An O atom (bonded to 1 In and 2 Ga; 1.71 Å from the defect) at interstitial H (charge -1; as a hydroxyl; nearest metals Ga at 2.3 Å, Ga at 2.5 Å, In at 2.7 Å, In at 2.9 Å and Ga at 2.9 Å) in amorphous InGaZnO4 (cooled at 3 K/ps) was studied in HSE06 on r2SCAN geometries (remark: such values missed their lab check; a learned potential made the glass; it may ionize in a larger cell; metals trap two of the electrons, and in HSE06 such forms are almost never as stable as charge +1; includes a lasting rearrangement of the glass), where its quadrupole coupling C_Q of ¹⁷O equals 5.07 MHz.